Computed values

Calculations on SnSiO$_4$ [P2$_1$] with r²SCAN yield an atomic volume of 14.6 A^3/atom.